Computed values

Crystal & Symmetry & Case & Functional & Result \\
\hline
tantalum vanadium carbide TaV$_{3}$C$_{4}$ & Pm$\bar{3}$m, cubic & - & PET-MAD-S 1.6 (machine-learned potential) & transverse speed of sound in a polycrystal 4.258 km/s; elastic Debye temperature 661.5 K \\
MgGeP2O8 & C2/m & -1% uniaxial strain along [001] & r²SCAN-L & theoretical band gap 3.67 eV \\